First-principles data

RPBE//r2SCAN+rVV10 run on solid Co [P63/mmc], etch reaction Co(s) + CH3COOH(g) → Co(CH3COO)(g) + 0.5 H2(g) (remark: only r2SCAN+rVV10 has a lab check's verdict; its electronic state is in doubt) finished: ΔE_overall per atom removed = 3.33 eV
rev-vdW-DF2//r2SCAN+rVV10 run on ZrF4(-111) in the β phase, reaction Zr* + 4 F* + 2 SiBr4(g) → Zr vacancy + ZrF2Br2(g) + 2 SiFBr3(g) at a top Zr atom (originally bonded to 6 F), lateral cell area of 1.80 nm² (remark: r2SCAN+rVV10 missed its lab check on which materials etch) finished: ΔE_overall per atom removed = 1.52 eV
r2SCAN+rVV10 run on Mo(110) carrying one adatom, reaction Mo* + Hhfac(g) → Mo(hfac)(g) + 0.5 H2(g) at the added Mo atom (originally bonded to 4 Mo), lateral cell area of 1.75 nm² (remark: not checked against measurements) finished: ΔE_overall per atom removed = 3.13 eV
r2SCAN+rVV10 run on bare m-HfO2(-111) surface, reaction Hf* + 4 CH3COOH(g) → Hf vacancy holding 4 H + Hf(CH3COO)4(g) at a top Hf atom (originally bonded to 6 O), lateral cell area of 1.31 nm² (remark: this method missed its lab check on which materials etch; the last uptake includes an O atom's return to its site) finished: ΔE_overall per atom removed = -2.25 eV
rev-vdW-DF2//r2SCAN+rVV10 run on LiF (100), reaction Li* + F* + NH3(g) → Li vacancy + LiF(NH3)(g) at a top Li atom (originally bonded to 5 F), lateral cell area of 1.18 nm² (remark: not checked against measurements) finished: ΔE_overall per atom removed = 2.94 eV
rev-vdW-DF2//r2SCAN+rVV10 run on fluorinated (110) face of rutile-phase SnO2 carrying 9.3 fluorine atoms per square nanometer, reaction Sn* + 4 F* + Sn(acac)2(g) → Sn vacancy + SnF3(acac)(g) + SnF(acac)(g) at a top Sn atom (originally bonded to 5 O and 1 F), lateral cell area of 1.29 nm² (remark: r2SCAN+rVV10 missed its lab check on which materials etch; sensitive to the slab's thickness) finished: ΔE_overall per atom removed = 4.06 eV
HSE06-D3(BJ)//r2SCAN+rVV10 run on LaCl3(10-10), reaction La* + 3 Cl* + 3 Hhfac(g) → La vacancy + La(hfac)3(g) + 3 HCl(g) at a top La atom (originally bonded to 8 Cl), 1.96 nm² cell (remark: r2SCAN+rVV10 missed its lab check on which materials etch) finished: ΔE_overall per atom removed = 3.83 eV
rev-vdW-DF2//r2SCAN+rVV10 run on F-terminated α-Al2O3(0001) (15.3 F/nm²), reaction Al* + 3 F* + CH3OH(g) → Al vacancy + AlF2(OCH3)(g) + HF(g) at a top Al atom (originally bonded to 3 O and 3 F), lateral cell area of 1.37 nm² (remark: r2SCAN+rVV10 missed its lab check on which materials etch) finished: ΔE_overall per atom removed = 4.47 eV
ωB97M-V//r2SCAN+rVV10 run on ZnF2 (110), reaction Zn* + 2 F* + Hhfac(g) → Zn vacancy + ZnF(hfac)(g) + HF(g) at a top Zn atom (originally bonded to 5 F), lateral cell area of 1.65 nm² (remark: r2SCAN+rVV10 missed its lab check on which materials etch) finished: ΔE_overall per atom removed = 3.32 eV
r2SCAN+rVV10 run on NiCl2 (10-14), reaction Ni* + 2 Cl* + 2 CH4(g) → Ni vacancy + Ni(CH3)2(g) + 2 HCl(g) at a top Ni atom (originally bonded to 5 Cl), lateral cell area of 1.44 nm² (remark: this method missed its lab check on which materials etch; another spin state is close in energy) finished: ΔE_overall per atom removed = 7.07 eV
RPBE//r2SCAN+rVV10 run on chlorinated m-HfO2(-111) with 9.2 Cl/nm², reaction Hf* + 4 Cl* + 2 NH3(g) → Hf vacancy + HfCl4(NH3)2(g) at a top Hf atom (originally bonded to 4 O and 3 Cl), lateral cell area of 1.31 nm² (remark: not checked against measurements; includes the strain of a crowded layer; may include a rearrangement of the surface) finished: ΔE_overall per atom removed = -3.62 eV
rev-vdW-DF2//r2SCAN+rVV10 run on AlF3 in its bulk form [R-3c], etch reaction AlF3(s) + 2 THF(g) → AlF3(THF)2(g) (remark: only r2SCAN+rVV10 has a lab check's verdict) finished: ΔE_overall per atom removed = 0.57 eV